At the HSE06 ΔSCF on r²SCAN geometries level, an In atom (neighbours O at 1.99, 2.02, 2.12, 2.18 and 2.56 Å; nearest metal Zn at 3.20 Å; 2.36 Å from the defect) at an O vacancy (charge +2; the missing O was bonded to 1 In, 1 Ga and 2 Zn; nearest metals Zn at 2.1 Å, Zn at 2.1 Å, In at 2.4 Å, Ga at 2.6 Å and In at 3.0 Å) in amorphous InGaZnO_x (In/Ga/Zn molar ratio 2/1/3) (remark: not checked against measurements; a learned potential made the glass; without the cell's charged background, about 0.2 eV higher per unit of positive charge) shows an In 3d core-level binding energy shift relative to the In average in the defect-free film of -0.05 eV.

According to hybrid DFT (HSE06), Ce on the Ga site (Ce<sub>Ga</sub>) in GaN (atoms exchanged with reservoirs of the pure elements) (remark: a hybrid suits this metal reservoir poorly; not checked against measurements) has a formation energy ΔE<sub>f</sub> with the Fermi level at the center of the bandgap of -0.79 eV, a ground-state defect charge for E<sub>F</sub> − E<sub>V</sub> = E<sub>g</sub>/2 of 1 e, a defect formation energy of the +1 charge state for E<sub>F</sub> at the valence band edge of -2.40 eV and a defect formation energy of the 0 charge state for E<sub>F</sub> at the valence band edge of -0.39 eV.

At the r²SCAN with semicore states level, an O atom (bonded to 1 In, 1 Ga and 1 Zn at 1.83 to 2.06 Å) in amorphous InGaZnO_x (In/Ga/Zn molar ratio 1/3/2) (quenched, defect-free, sample ID 3) (remark: such values missed their lab check; a learned potential made the glass) shows a C_Q (e²qQ/h) of ¹⁷O of 4.72 MHz.

According to binary-encounter-Bethe (BEB) theory on Hartree-Fock orbitals with an ωB97M-V threshold, gaseous Cu(OtBu) (name: (tert-butoxo)copper) (remark: not checked against measurements; Hartree-Fock's electronic state may differ from DFT's) has a rate coefficient for ionization by electron impact (Maxwell–Boltzmann distribution, k_BT_e = 2 eV) of 5.2e-16 m³/s, a rate coefficient for ionization by electron impact (Maxwell–Boltzmann distribution, k_BT_e = 3 eV) of 3.4e-15 m³/s, a rate coefficient for ionization by electron impact (Maxwell–Boltzmann distribution, k_BT_e = 5 eV) of 1.9e-14 m³/s and a rate coefficient for ionization by electron impact (Maxwell–Boltzmann distribution, k_BT_e = 10 eV) of 9.8e-14 m³/s.

At the DFT (r2SCAN) level, As on Si's site next to interstitial F in alpha-quartz SiO2 (P3221) (charge 0) shows an average net Bader charge of 3 oxygen atoms at a distance of 1.9 Å from the defect centre of -1.35 e, a q<sub>Bader</sub>(O) for one atom 2.6 Å from the defect center of -1.39 e, a q<sub>Bader</sub>(Si) for one atom 2.8 Å from the defect center of 3.22 e, a q<sub>Bader</sub>(Si) for one atom 2.9 Å from the defect center of 3.23 e, a q<sub>Bader</sub>(O) for one atom 3.1 Å from the defect center of -1.61 e and an average net Bader charge of 2 oxygen atoms at a distance of 3.2 Å from the defect centre of -1.61 e.

According to detailed balance with unit sticking on RPBE//rev-vdW-DF2, CH<sub>3</sub>CH<sub>2</sub>NHCH<sub>3</sub>/Ru(10-15) (remark: the same calculation in rev-vdW-DF2 missed its lab check on binding energies) has a common logarithm of the desorption rate coefficient k<sub>des</sub> in s⁻¹ at 200 °C of 11.1, a common logarithm of the desorption rate coefficient k<sub>des</sub> in s⁻¹ at 300 °C of 12.1 and a common logarithm of the desorption rate coefficient k<sub>des</sub> in s⁻¹ at 400 °C of 12.8.

At the optB88-vdW on rev-vdW-DF2 geometries level, an ordered monolayer of the amine C12H27N (R-NH2 → RNH2*, R = dodecyl) on Al<sub>2</sub>O<sub>3</sub>(0001) (α phase, clean surface) (remark: not checked against measurements; a small difference, which magnifies errors) shows a ΔE<sub>rxn</sub> per additional molecule for a coverage change from 2.56 to 3.41 nm⁻² (exothermic if negative) of -2.9 eV and a ΔE<sub>rxn</sub> per additional molecule for a coverage change from 3.41 to 5.11 nm⁻² (exothermic if negative) of -2.3 eV.

At the one-shot HSE06 on r²SCAN+rVV10 orbitals and geometries level, a substrate-free ZrO<sub>2</sub> film 5 cation layers thick, cut parallel to the (101) plane of the tetragonal P42/nmc crystal (indexed with a = 3.6 Å, b = 3.6 Å, c = 5.2 Å, coverage of 6 H<sub>2</sub>O per 45 Å² on each surface) (remark: not checked against measurements; some molecules are loosely bound and turn easily; sensitive to the arrangement of H; the k-mesh can miss a band edge) shows an ionization energy averaged over both surfaces of 6.58 eV, an average electron affinity (EA) of the top and bottom surfaces of 0.74 eV and a calculated energy gap (counting any surface states) of 5.84 eV.

According to LAK on r²SCAN geometries, an O atom (bonded to 2 Ga and 1 Zn; 3.58 Å from the defect) at an O vacancy (charge +2; the missing O was bonded to 3 In and 1 Ga; nearest metals In at 2.0 Å, In at 2.2 Å, Ga at 2.8 Å, In at 2.8 Å and In at 3.5 Å) in InGaZnO<sub>4</sub> (amorphous, quench rate = 270 K/ps) (remark: such values missed their lab check; a learned potential made the glass; the structure isn't a minimum in HSE06; includes a lasting rearrangement of the glass) has a C_Q (e²qQ/h) of ¹⁷O of 4.07 MHz.

According to LAK + Boltzmann transport with a constant mean free path, chalcopyrite TlCuSe<sub>2</sub> (after r2SCAN structural relaxation) (remark: the same calculation in r2SCAN missed its lab check; its Fermi surface is small, so slight doping could change this greatly; it has a gap, or nearly one, in some functional, so may be no metal) has an ordinary Hall effect (OHE) coefficient in a weak a-axis magnetic field at 295 K (negative for electrons) of -551 ×10⁻¹⁰ m³/C, an initial slope dρ_H/dB of the ordinary Hall resistivity at 295 K for B ∥ c (negative if electron-like) of -3810 ×10⁻¹⁰ m³/C and an orientation-averaged normal Hall coefficient at 295 K (low field, negative for n-type conduction) of -1640 ×10⁻¹⁰ m³/C.

At the r²SCAN+rVV10 level, the originally bare (010) face of alpha-MoO<sub>3</sub> with 7.0 oxygen atoms removed per square nanometer and 2 F put in place of each (surface unit cell of 1.29 nm²) (remark: a rebuilt layer, which a real surface needn't reach; the slab may be too thin) shows a mean Bader charge of added F bonded to 1 Mo of -0.60 e and a mean F-Mo bond length for added F bonded to 1 Mo of 1.864 Å.

At the DFT (r2SCAN) level, the H-H pair (H<sub>i</sub>–H<sub>i</sub>) in HfSiO<sub>4</sub> (I4<sub>1</sub>/amd) (ground-state structure at each charge state q) (remark: the pair may not be bound; not checked against measurements) shows a lowest diagonal component of the elastic dipole tensor in its principal axes, for charge state +2 and a Fermi level at the valence band edge (positive if it swells the crystal) of -0.2 eV, an intermediate principal value of the elastic dipole tensor (positive = expansive) for charge state +2, Fermi level at the VBM of 6.4 eV and a largest elastic dipole eigenvalue at charge +2, Fermi energy at the valence-band maximum (positive if the lattice expands) of 12.5 eV.

According to DFT (r2SCAN), a free-standing 1 nm diameter [010] nanowire of NiSi (Pnma) (22 atoms per repeat, as Ni11Si11) (remark: this method missed its lab check on elements' work functions) has a work function of 4.63 eV.

At the DFT (PBEsol) level, Cl substituting for Si at the coincidence interface of C54 TiSi2(001) with Ti-terminated TiN(111) (one solute atom per 1.38 nm², matched at 7:19 surface cells, rotated by 4.2°, TiN strained by -3.1% and -3.6%, with a the shortest axis and c the longest) (remark: not checked against measurements; an idealized interface, with no sites tried inside the TiN; the host has moments that may be an artifact; the interface was relaxed in a higher electronic state) shows an E<sub>seg</sub> at the most stable segregation site, relative to a substitutional site in bulk TiSi<sub>2</sub> (negative if bound) of -1.55 eV.

At the DFT (PBEsol) level, Sn on the Zn site (Sn<sub>Zn</sub>) in ZnSe (q = +2) shows a diagonal element of the isotropic on-site force-constant matrix of Sn of 11.1 eV/Å².

At the DFT (r2SCAN) level, wurtzite Al0.75Sc0.25N with Lu on 4.17% of the cation sites (stress-free, one quasi-random Al34Sc12Lu2N48 cell, uniform polarization reversal through the layered hexagonal structure) (remark: not checked against measurements) shows an energy barrier for polarization reversal of 130.7 meV per formula unit, an energy of the switched state referenced to the as-built state, dopants staying on the same sites of 6.4 meV per formula unit and a half of the polarisation reversal 2P_s along the c-axis of 114.4 μC/cm2.

According to rev-vdW-DF2, Al-terminated θ-CuAl<sub>2</sub>(001) with one Cu atom 1.0 Å below the surface replaced by S (off-site relaxation of S) (remark: this method missed its lab check on pure metals) has an incorporation energy of S in place of Cu (vs. gaseous H<sub>2</sub>S less H<sub>2</sub> for S, crystalline Cu for the removed atom) of -1.11 eV.

According to B2GP-PLYP-D3(BJ)//ωB97X-D3(BJ), electron-impact ion-pair formation from gas-phase RuFCl<sub>2</sub> giving RuFCl⁺ and Cl⁻ (remark: not checked against measurements; an electronic state is unsure) has a reaction threshold energy from thermochemistry at 0 K of 8.87 eV.

According to harmonic transition-state theory on RPBE//rev-vdW-DF2, the reaction Mo((CH3)3CN)(N(CH3)2)2* → Mo((CH3)3CN)(N(CH3)2)* + N(CH3)2* on Mo(321) has a log10 k<sub>fwd</sub> (s⁻¹) at 200 °C of 11.1, a log10 k<sub>fwd</sub> (s⁻¹) at 300 °C of 11.4 and a log10 k<sub>fwd</sub> (s⁻¹) at 400 °C of 11.7.

At the PBE0-D3(BJ)//ωB97X-D3(BJ) level, cleavage of the SiCl<sub>2</sub>(NH<sub>3</sub>)–Cl bond in gas-phase SiCl<sub>3</sub>(NH<sub>3</sub>) (remark: not checked against measurements) shows a bond dissociation energy at 0 K of 2.41 eV.

According to HSE06 on r²SCAN geometries, an O atom (of a hydroxyl; neighbours Zn at 1.96 Å (which has 3 O), Ga at 1.96 Å (5 O), Zn at 2.24 Å (5 O); H at 1.004 Å; 1.0 Å from the defect) at interstitial H (charge -1; as a hydroxyl; nearest metals Ga at 2.4 Å, Zn at 2.4 Å, Zn at 2.6 Å, Zn at 2.7 Å and Zn at 2.9 Å) in amorphous In-Ga-Zn oxide (In:Ga:Zn = 2:1:2) (remark: such values missed their lab check; a learned potential made the glass; metals trap two of the electrons, and in HSE06 such forms are almost never as stable as charge +1; includes a lasting rearrangement of the glass; the sign means little, as η is near 1) has a C_Q (e²qQ/h) of ¹⁷O of -4.41 MHz and an electric field gradient asymmetry parameter of 1.

According to rev-vdW-DF2 on r²SCAN+rVV10 geometries, Y adatom on freestanding 1T-PtSe<sub>2</sub> (monolayer) with an isolated Pt vacancy (remark: the same calculation in r2SCAN+rVV10 missed its lab check; the atom pulls one of the sheet's from its place; a much deeper state that heals the lattice may be missing; a lower state that displaces an atom of the sheet isn't counted) has a binding energy at the global-minimum site with respect to the free atom, positive if bound of 8.57 eV and a ΔE at the most stable site, relative to an adatom on the defect-free sheet of -4.29 eV.

According to HSE06 on r²SCAN geometries, Mg-doped InP (F-43m, 6.1×10²⁰ cm⁻³, 3.12% of In sites substituted) (periodic doping, neutral charge state, lattice vectors held at pristine r2SCAN+rVV10 values, SOC off) (remark: not checked against measurements) has a dopant scattering strength for holes 0.23 eV from the band edge at scattering vector 0.53 Å⁻¹, as rms matrix element times cell volume of 18 eV Å³.

According to r²SCAN+rVV10, the etch step (*N)2(*NH)SiBr + HF(g) + H2O(g) → (*N)2(*NH)SiF + HBr(g) + H2O(g) (HF replacing Br, with H2O as the proton's relay) on β-Si<sub>3</sub>N<sub>4</sub>(0001) with a mixed termination of 6.0 NH<sub>2</sub> nm⁻² and 6.0 NH nm⁻² (1.50 nm² supercell) (remark: the saddle covers only part of the step) has a ΔZPE‡ (relative to the adsorbed state) of -0.02 eV and a ZPE correction to E<sub>TS</sub> (referenced to the separated reactants) of 0.14 eV.